Simulation summary

compound; case; method; average Cl–O bond length over 2 bonds to the defect Cl [angstrom]; net spin magnetic moment [Bohr magnetons]
m-zirconia; pair made of a Sr-for-Zr substitution and a Cl-for-O substitution, q = +4, 3-coordinate O site, point group C1; r2SCAN; 1.667; 1